Calculated properties

LiH4IO6·H2O (space group P-1, No. 2) was studied in r2SCAN+rVV10, where its mean Bader charge (Li) equals 0.91 e, its mean Bader charge (H) equals 0.64 e, its mean Bader charge (I) equals 3.67 e and its mean Bader charge (O) equals -1.21 e. Ga5NiSc (space group P4/mmm, No. 123) was studied in r²SCAN, where its shear modulus equals 49.2 GPa, its Young's modulus equals 126 GPa, its Poisson ratio equals 0.29, its density equals 6.73 g/cm³, its hydrostatic bulk modulus equals 97.8 GPa and its universal anisotropy index equals 0.40. Within r²SCAN, SrMg2Hf2O7 (space group I4/mmm) is found to have an elastic constant (C11) of 359 GPa, an elastic constant (C12) of 111 GPa, an elastic constant (C13) of 80.1 GPa, an elastic constant (C33) of 242 GPa, an elastic constant (C44) of 80.9 GPa and an elastic constant (C66) of 101 GPa. CdFr2H4 (space group Pnma, No. 62) was studied in r²SCAN, where its nearest neighbours (Cd–H) equals 1.83 Å and its nearest neighbours (Fr–H) equals 3.15 Å. Within r²SCAN, Ag2MgGe (space group P4/mmm, No. 123) is found to have a states at the Fermi level of 0.29 per eV per atom. Pd4SrGe (space group C2/m, No. 12) was studied in r²SCAN, where its mean Bader charge (Sr) equals 1.42 e, its mean Bader charge (Pd) equals -0.43 e and its mean Bader charge (Ge) equals 0.31 e. Within r²SCAN, Al2InSc3 (space group P4/mmm, No. 123) is found to have a magnetic moment of 0.0 μB/atom. Within r²SCAN, HfTiCSb (space group P-3m1) is found to have a resistivity times mean free path along worst axis of 21.9 ×10⁻¹⁶ Ω m². Within r²SCAN, SnAuHo (space group P63mc, No. 186) is found to have a bulk modulus of 88 GPa. Sc4C2Bi (space group R-3m, No. 166) was studied in r²SCAN, where its formation energy equals -0.7 eV/atom. Within r²SCAN, ZrSc2YN4 (space group R3m, No. 160) is found to have an electrons per atom (filled shells, Y 4d) of 1.6, a band centre from the Fermi level (filled shells, Y 4d) of -3.82 eV, an electrons per atom (filled shells, Sc 3d) of 1.4, a band centre from the Fermi level (filled shells, Sc 3d) of -3.69 eV, an electrons per atom (filled shells, Zr 4d) of 2.3 and a band centre from the Fermi level (filled shells, Zr 4d) of -4.38 eV. Within r²SCAN, Sn2IrRuMg4 (space group P-6m2, No. 187) is found to have a shear modulus of 41.0 GPa, a Young's modulus of 108 GPa, a Poisson ratio of 0.31, a density of 6.77 g/cm³, a hydrostatic bulk modulus of 92.0 GPa and a universal anisotropy index of 0.38. Within r2SCAN+rVV10 shifted to the HSE06 gap, C15H12F2N4O (space group P-1) is found to have a refractive index at long wavelengths of 1.87, an electronic permittivity of 3.50, a refractive index at 589 nm of 1.97, a birefringence at long wavelengths of 0.609, a birefringence at 589 nm of 0.766 and a Abbe number of 9.9. Fe7Se8 (space group P3121, No. 152) was studied in r²SCAN, where its mean Bader basin volume (Fe) equals 11.3 Å³ and its mean Bader basin volume (Se) equals 24.6 Å³. Within r²SCAN, PaRuP (space group P-6m2) is found to have an interband ε2 (3 eV) of 15 and an interband ε2 (5 eV) of 12. Within r²SCAN, ScCrPd14 (space group P4/mmm) is found to have a nearest neighbours (Cr–Pd) of 2.75 Å, a nearest neighbours (Pd–Pd) of 2.75 Å and a nearest neighbours (Sc–Pd) of 2.76 Å. Within r²SCAN, Ba3Pd2Ag7 (space group R-3m) is found to have a resistivity times mean free path along worst axis of 21.9 ×10⁻¹⁶ Ω m². Within r²SCAN, SnCu4Ba2Ge3 (space group P-4m2, No. 115) is found to have a states at Fermi level with spin-orbit coupling of 0.45 per eV per atom. Within r2SCAN+U, Gd2CuSe4O12 (space group P21/c, No. 14) is found to have a field gradient Vzz (Gd) of 13.7 ×10²¹ V/m², a field gradient's asymmetry (Gd) of 0.39, a quadrupole coupling size (Gd) of 422 MHz, a highest NQR line (Gd) of 216 MHz, a field gradient Vzz (Cu) of -8.05 ×10²¹ V/m² and a field gradient's asymmetry (Cu) of 0.15. CrPt6Ga (space group P4/mmm) was studied in r²SCAN, where its nearest neighbours (Cr–Pt) equals 2.76 Å, its nearest neighbours (Pt–Ga) equals 2.76 Å and its nearest neighbours (Pt–Pt) equals 2.76 Å. Within r²SCAN, Sc4SbN2S (space group P-6m2, No. 187) is found to have a resistivity times mean free path along worst axis of 47.7 ×10⁻¹⁶ Ω m². Within r2SCAN+U+rVV10, CuPbAg2Br6 (space group P1, No. 1) is found to have a resistivity times mean free path along worst axis of 313 ×10⁻¹⁶ Ω m² and a spin polarisation of current of -69 %. Within r²SCAN, La2Ni4Ga3 (space group Cmce) is found to have a width of hyperbolic range of 0.00 eV and a mean interband ε2 from 800 to 2500 nm of 42. Within r²SCAN, Cu4Mg2Ca (space group I4/mcm, No. 140) is found to have a nearest neighbours (Cu–Cu) of 2.52 Å, a nearest neighbours (Mg–Cu) of 2.60 Å and a nearest neighbours (Ca–Cu) of 3.07 Å. Within r2SCAN+rVV10, C9H13NO3 (space group P-1, No. 2) is found to have a distance to the next valence band of 0.22 eV. Pt4Cu3O12 (space group Im-3, No. 204) was studied in r²SCAN, where its density equals 9.47 g/cm³. RbIrOsO6 (space group Imma) was studied in r²SCAN, where its formation energy equals -1.2 eV/atom. Al3GaFe4 (space group Pmmm, No. 47) was studied in r²SCAN, where its elastic constant (C11) equals 231 GPa, its elastic constant (C12) equals 82.4 GPa, its elastic constant (C13) equals 81.9 GPa, its elastic constant (C22) equals 207 GPa, its elastic constant (C23) equals 149 GPa and its elastic constant (C33) equals 209 GPa. AlZnNiTi (space group F-43m, No. 216) was studied in r²SCAN, where its reflectance (450 nm) equals 49 %, its reflectance (550 nm) equals 42 %, its reflectance (633 nm) equals 45 % and its reflectance (650 nm) equals 46 %. Within r2SCAN+rVV10 shifted to the HSE06 gap, NH4TiOF3 (space group Pma2, No. 28) is found to have a refractive index at 589 nm (along a) of 2.03, a refractive index at 589 nm (along b) of 1.69 and a refractive index at 589 nm (along c) of 1.60. Nb3Sc11O24 (space group P1, No. 1) was studied in r²SCAN, where its elastic constant (C44) equals 101 GPa, its elastic constant (C55) equals 96.8 GPa, its elastic constant (C66) equals 101 GPa, its elastic constant (C14) equals 14.7 GPa, its elastic constant (C15) equals 4.5 GPa and its elastic constant (C16) equals 16.6 GPa. Within r²SCAN, Zn4Ir4Sr3 (space group I-43m, No. 217) is found to have a reflectance (450 nm) of 52 %, a reflectance (550 nm) of 65 %, a reflectance (633 nm) of 66 % and a reflectance (650 nm) of 66 %.